Hf0.75Zr0.25O2:Sc (6.25 cat%) in the monoclinic P21/c phase with compensating V_O on 1.56% of sites, unstressed, disorder represented by a single Hf23Zr7Sc2O63 quasirandom cell by r2SCAN+rVV10 (remark: not checked against measurements) => E − E_Pca2_1 -41.9 meV per formula unit
low-cristobalite SiO2(101) with 4.9 single silanol groups per square nanometre, reaction O-Ti(C5H5)(NMe2)2* + O3 → O-Ti(NMe2)2(C5H5O3)* (oxidant's insertion; following O-H* + TiCp(NMe2)3 → O-Ti(C5H5)(NMe2)2* + HNMe2; the grafted Ti is bonded to one O of the surface), surface cell area 1.63 nm² by r2SCAN+rVV10 => transition-state Bader charge of the reacting Ti atom 2.03 e
silicon-doped diamond (Fd-3m, 0.781% of C sites substituted, 1.4×10²¹ cm⁻³), without spin-orbit coupling, periodic arrangement of neutral dopant atoms, undoped bulk r2SCAN cell dimensions by TASK on r2SCAN geometries (remark: not checked against measurements) => ratio of doped to pristine conduction band velocity where EF would lie with one electron per dopant, corrected for the array's zone folding 1, retained spectral weight (unfolded conduction band, at the level for 1 electron/dopant) 95 %, Si contribution to the conduction band at the energy reached by filling it with one electron per dopant 1.5 %, contribution of the replaced host atom to the conduction band before doping, at the Fermi level for one electron per dopant 0.8 %
amorphous Ga2O3, O atom (bonded to 3 Ga at 1.82 to 2.16 Å), quenched structure 5, no defects by LAK on r2SCAN geometries (remark: such values missed their lab check; a learned potential made the glass) => electric quadrupole coupling constant C_Q of the O-17 nucleus -4.62 MHz
Si (001) (2×1 phase, H-capped elsewhere), band of the twist of BH2 bonded to two Si (one mode per cell) at the reacting site after the step BH3(g) → BH2* + H* (at neighbouring atoms of two dimers in one row (bare Si and bare Si)), 2.4 nm² supercell by rev-vdW-DF2 (remark: not checked against measurements; the product may have lower forms) => IIR per cell (E ⊥ surface) 0.0 km/mol
Pbcn-phase HfO2 with Al and W substituting 6.25% and 3.12% of the cations, respectively, unstressed, disorder represented by a single Hf29Al2WO64 quasirandom cell by DFT-LDA (remark: not checked against measurements) => pseudocubic short-axis length 4.854 angstrom, second-longest pseudocubic lattice parameter 5.106 angstrom, largest of the three pseudocubic cell lengths 5.591 angstrom
amorphous HfO2 with 6.7 F atoms/nm², C atom (bonded to 2 H, C and Zn) of intact adsorbed ZnEt2, surface coverage 0.84 nm⁻² by HSE06 ΔSCF on r2SCAN+rVV10 geometries (remark: not checked against measurements; one small patch, and a learned potential made the glass; the surface is metastable, as it has a lower form; a bond of the surface opens) => C 1s core-level shift vs. C bonded to 2 H, C and Zn in gas-phase ZnEt2 -0.26 eV
surface-bound atomic hydrogen on tungsten (110), weakest-bound of 6 H_ads per cell (10.5 nm⁻²), lowest-energy site, the rest coadsorbed by rev-vdW-DF2 => maximum displacement d_max of any host atom in response to all H in the supercell 0.07 angstrom, substrate distortion energy E_dist per cell from all hydrogen atoms combined 0.08 eV
vapor-phase SiF2 insertion into a bond of CuI producing Cu(SiF2I) by transition-state theory with Eckart tunneling on ωB97M-V//ωB97X-D3(BJ) (remark: this method missed its lab check on rates; in ωB97M-V at 300 °C it's limited by collisions, so only an upper bound; part of the path wasn't followed, so the barrier may be higher; overstated, as the saddle lies below the reactants; may be far slower at low pressure) => log10 of the per-collision reaction probability at 100 °C in the high-pressure limit 0.0, log10 of the per-collision reaction probability at 200 °C in the high-pressure limit 0.0, log10 of the per-collision reaction probability at 300 °C in the high-pressure limit 0.0, log10 of the per-collision reaction probability at 400 °C in the high-pressure limit 0.0
amorphous SiO2 network averaging 1/6 OH group per Si atom (model stoichiometry Si36O75H6), one NO molecule by r2SCAN on r2SCAN+rVV10 geometries (remark: not checked against measurements; the glass is a bond-switching model; the search can miss sites where the gas takes an electron or reacts) => incorporation energy at the lowest-energy site (relative to the isolated gas species, negative if bound, median of 5 supercells) -0.14 eV
gas-phase dissociative electron attachment e⁻ + TaO(OH)(OtBu)2 → Ta(OH)(OtBu)2 + O⁻ by ωB97M-V//ωB97X-D3(BJ) (remark: not checked against measurements) => thermochemical onset at 0 K 6.38 eV
Mo(110), with half a layer of O in threefold hollows (2×1), band of the antisymmetric Mo-O stretch of O bonded to three Mo and Si (the lower in wavenumber of 2 such; one mode per cell) at the reacting site after the step SiMe3(NMe2) → SiMe3* + NMe2*, 1.1 nm² cell by rev-vdW-DF2 (remark: not checked against measurements; the product may have lower forms) => IIR per cell (E ⊥ surface) 0.0 km/mol
F at the Σ17 (410)[001] symmetric tilt grain boundary in fcc Cu, one solute atom per 0.79 nm² by r2SCAN meta-GGA (remark: this method missed its lab check) => minimum segregation energy over all sites, relative to a substitutional site in bulk Cu (negative if bound) -1.17 eV
an O vacancy with added 2 H near the interface of amorphous HfO2 on amorphous SiO2, 5.5 Å into the amorphous SiO2 from interface 1 by HSE06 hybrid DFT (remark: one site in one model; not checked against measurements) => total detachment energy of 2 H to free atoms at unchanged charge state +1 4.06 eV, total detachment energy of 2 H to free atoms at unchanged charge state 0 4.27 eV, Eb relative to 2 free H atoms (positive if bound), EF at midgap of a-HfO2 4.27 eV, E_bind(2 H) referenced to free atoms, positive for binding, at EF = EC of a-HfO2 4.27 eV
magnesium monoxide (MgO), lithium–aluminum defect pair (Li_Mg–Al_Mg), lowest-energy configuration for each charge state by HSEsol (remark: not checked against measurements) => relaxation volume at charge +1, Fermi level at the top of the valence band -3.6 Å3, V_rel (q = +1, EF = CBM) 6.6 Å3
gallium monoarsenide (GaAs), silicon–oxygen defect pair (Si_Ga–O_As), charge +1, spin 1/2, about C1 symmetry, nucleus: Si with 1 O at 1.62 Å and 3 As at 2.38 to 2.48 Å, part of the defect, 3.96 Å from the atom with the most spin by PBEsol on HSE06 geometries (remark: this charge is never the stable one) => integrated spin magnetization in the atom's Voronoi volume 0.014 electrons